Compound; Symmetry; Case; Method; Result
TiNb2N3; C2/m, #12; -3.6% (001) biaxial strain, out-of-plane dimension fixed; PBE; "electronic density of states near the Fermi level (within about 0.4 eV) 0.400 states/eV per atom; strain energy 61.17 meV/atom; mean in-plane stress (negative in compression) -28.37 GPa"
SrHfMn2Ga10; Pmmm; +1.2% biaxial strain in the (001) plane; LDA; "electronic density of states near the Fermi level (within about 0.4 eV) 0.614 states/eV per atom; strain energy 3.165 meV/atom; mean in-plane stress (negative in compression) 2.448 GPa"
Pd2Se3S; P21, #4; -; optB88-vdW; electronic density of states near the Fermi level (within about 0.4 eV) 0.265 states/eV per atom
W2MoReTe8; Pmm2; -; r2SCAN+rVV10; electronic density of states near the Fermi level (within about 0.4 eV) 0.215 states/eV per atom
PbGeCSi; P3m1, #156; 3 GPa; rev-vdW-DF2; electronic density of states near the Fermi level (within about 0.4 eV) 0.208 states/eV per atom
HfTi7Si8; Cm, #8; -; PBE; electronic density of states near the Fermi level (within about 0.4 eV) 0.403 states/eV per atom
SnPbSi4Ge6; Pm, #6; (010)-plane biaxial strain: -4.5%; r2SCAN; "electronic density of states near the Fermi level (within about 0.4 eV) 0.054 states/eV per atom; strain energy 52.36 meV/atom; mean in-plane stress (negative in compression) -7.595 GPa"
α-titanium aluminum carbide 312; -; +1.5% [0001] uniaxial strain; PBEsol; "electronic density of states near the Fermi level (within about 0.4 eV) 0.330 states/eV per atom; strain energy 2.378 meV/atom; uniaxial stress σ (positive in tension) 4.195 GPa"